1. Pt2SeSO8 [Amm2]: r2SCAN+D3(BJ) mixing energy relative to PtSeO4 and PtSO4 in the Cmcm structure 2.638 meV per atom
2. Pt4Se3SO16 [Imm2]: r²SCAN (remark: doubtful: the cell and its end members may not have kept one structure) mixing energy relative to PtSeO4 and PtSO4 in the Cmcm structure 1.678 meV per atom